Computed values

tellurium-doped 2H-WS<sub>2</sub> (P63/mmc) at a doping level of 3.7×10²⁰ atoms/cm³ (1% S-site substitution) (bulk layered compound, periodic impurities in the neutral charge state, lattice vectors from r2SCAN+rVV10 before doping, SOC off) was studied in LAK on r2SCAN+rVV10 geometries (remark: not checked against measurements), where its K→H conduction valley energy at fraction 0.25 relative to the conduction band edge (undoped host) equals 0.163 eV and its variation with doping of E<sub>c</sub> − E<sub>CBM</sub> for the valley at 0.25 of the way from K to H equals 0.025 eV.